At the HSE12s level, the (10-10) rhombohedral BaPt3 surface (R-3m) (7.9 Å thin film) (remark: doubtful: it includes the strain energy of another functional's geometry) shows a surface energy of 1.4 J/m². At the EAM (force field) level, the (101) surface of Zr4NiCu (P4/mcc) (6.0 Å film) shows a surface energy of 1.9 J/m². According to HSE06, the (11-20) trigonal Ta2C surface (P-31m) (10.7 Å thin film) (remark: doubtful: it includes the strain energy of another functional's geometry) has a surface energy of 4.0 J/m². At the PET-MAD-S 1.6 (machine-learned potential) level, the (001) monoclinic CsAlTe2 surface (C2/c) (11.9 Å thin film) shows a surface energy of 0.3 J/m². At the HISS level, the (010) orthorhombic CsRbTlBi surface (Imm2) (12.5 Å thin film) (remark: doubtful: it includes the strain energy of another functional's geometry) shows a surface energy of 0.2 J/m². At the LDA level, the (100) surface of Pt5Cu4 (I4/mmm) (12.1 Å film) (remark: doubtful: it includes the strain energy of another functional's geometry) shows a surface energy of 2.3 J/m². According to PBEsol, the (11-20) rhombohedral ordered Sr0.5Ca0.5F surface (R-3m) (12.3 Å thin film) has a surface energy of 0.5 J/m². According to HSE06, the (10-10) surface of BaZrNb2O8 (P-3m1) (5.1 Å film) has a surface energy of 1.7 J/m².